Computed values

Task: estimate the r2SCAN result for Cd₂Al₂S₅ (P3̄m1).
Answer: calculated least direct gap 1.81 eV